Simulation summary

Within MACE-MPA-0 (machine-learned potential), Ga3InO6 (space group R3, No. 146) is found to have a maximum phonon frequency at Γ (simulation cell) of 624.9 cm⁻¹. Within PET-OMAD-S (machine-learned potential), a neutral Al antisite on the P site (AlP) in Al2PAs (space group P-4m2, No. 115) (32-atom cell, from the pure elements) is found to have a formation energy of 4.0 eV. the ZnSiCS (11-20) surface (space group R3m, No. 160) (4.9 Å film) was studied in GGA-PBEsol, where its vacuum work function equals 4.7 eV. Within optB88-vdW, MoSeTe (space group P-6m2, No. 187) is found to have a calculated occupied-unoccupied gap of 0.155 eV. A (0001) surface slab of AlGaO3 (about 9 Å thick) was studied in BLYP, where its electron affinity equals 2.9 eV. ZnCd3S4 (space group Cm, No. 8) was studied in GGA-PBEsol, where its mean atomic volume equals 23 Å^3/atom. WNbSe3Te (space group P3m1, No. 156) was studied in r²SCAN+SOC (remark: doubtful: the average over energy may be far from the value at the Fermi level itself, and can even change the other way), where its density of states N(E) averaged over approximately EF ± 0.4 eV equals 0.432 states/eV per atom. Zn4MgS5 (space group R3m, No. 160) was studied in DFT-LDA, where its electron effective mass m* equals 0.17 mₑ.